## RbScS2 (P63/mmc)
TM results
formation energy per atom: -1.86 eV atom⁻¹